DFT results

| crystal | space group | system | theory | remark | result |
|---|---|---|---|---|---|
| MoP | P-6m2 | interstitial Al atom | PBEsol on r²SCAN geometries | not checked against measurements | impurity formation energy of Al with μ_Al = E_bulk(Al) 4.77 eV |
| copper interstitial in amorphous Ru80P20 | - | relaxed from the largest voids, site-averaged | DFT (r2SCAN) | not checked against measurements; a learned potential made the glass | solution energy with bulk copper as the reference state 0.84 eV |
| extra Ga atom in organosilicate glass (SiCOH) with one methyl group to three Si | - | charge 0 e, most stable site in each amorphous cell, cell-averaged | DD-PBE0 on r²SCAN geometries | not checked against measurements; the glass is a bond-switching model | E_sol (ref. free Ga atom) -0.07 eV |
| HfN | Fm-3m | substitutional Mn impurity at the N site, chemical-potential range limited by precipitation of the pure elements or by vacancies forming spontaneously, without other compounds as competing phases | optB86b-vdW on r²SCAN geometries | not checked against measurements | Mn impurity formation energy in the Hf-rich limit, referenced to bulk Mn 3.91 eV; Mn impurity formation energy in the N-rich limit, referenced to bulk Mn 5.57 eV |
| aluminum interstitial in amorphous Ru50Zr50 | - | relaxed from the largest voids, site-averaged | PBEsol on r²SCAN geometries | not checked against measurements; a learned potential made the glass | solution energy with bulk aluminum as the reference state -0.78 eV; solution energy at the saddle point of the lowest-barrier hop, relative to bulk Al 0.33 eV |
| rhodium interstitial in amorphous W50Si20N30 | - | relaxed from the largest voids, site-averaged | PBEsol on r²SCAN geometries | not checked against measurements; a learned potential made the glass | solution energy with bulk rhodium as the reference state 0.07 eV |
| aluminum interstitial in amorphous W50Si20N30 | - | relaxed from the largest voids, site-averaged | DFT (r2SCAN) | not checked against measurements; a learned potential made the glass; the glass settled further at some sites | solution energy with bulk aluminum as the reference state -0.23 eV |
| Ti2AlC | P63/mmc | interstitial Cu | PBEsol on r²SCAN geometries | not checked against measurements | impurity formation energy of Cu with μ_Cu = E_bulk(Cu) 0.31 eV |
| an extra K atom in amorphous Ta2N | - | relaxed from the largest voids, mean over sites | RPBE on r²SCAN geometries | not checked against measurements; a learned potential made the glass | solution energy with bulk potassium as the reference state 3.46 eV |
| V | Im-3m | interstitial N atom, lowest-energy site, N coordinated by 6 V, relative to gas-phase N2 | DFT (r2SCAN) | this method missed its lab check on heats of solution; run without spin, though r2SCAN would give the crystal moments | E_sol (no ZPE) -3.27 eV; solution energy E_sol including zero-point energy -3.24 eV |
| platinum interstitial in amorphous WN | - | relaxed from the largest voids, site-averaged | PBEsol on r²SCAN geometries | not checked against measurements; a learned potential made the glass; the glass settled further at some sites | solution energy with bulk platinum as the reference state 0.61 eV |
| AlV2C | P63/mmc | bound H–vacancy pair, with the vacancy on the V site,, H coordinated by 3 V, one Al displaced from its lattice site onto the V sublattice, vacancy formation energy included, referenced to H2 gas and elemental V | r²SCAN+rVV10 on rescaled r²SCAN geometries | not checked against measurements | E_sol (no ZPE) 3.47 eV; zero-point-corrected dissolution energy (zero-point term from r²SCAN) 3.54 eV |